Simulation summary

With DFT (PBEsol), we obtain for RhAl (CsCl prototype), Σ3 (112)[1-10] symmetric tilt grain boundary, Ni on Rh site (one solute atom per 0.87 nm²) (remark: not checked against measurements) an E_seg,min (from a substitutional site in bulk RhAl, negative if bound) of -0.38 eV.